DFT-PBE predicts that LaScBiAlO₆ (space group R3, #146) (under uniaxial strain of -2.4% in the [11̄00] direction) has an atomic volume of 13.3 Å3/atom.